Benchmark for SrMgF4 (Cmcm)

Density. Measurements give 3.9 g/cm³ (X-ray density, X-ray powder diffraction). Calculations give 3.76 g/cm³ with PBE0, 3.85 g/cm³ with DFT (r2SCAN) and 3.766 g/cm³ with hybrid DFT (HSE06).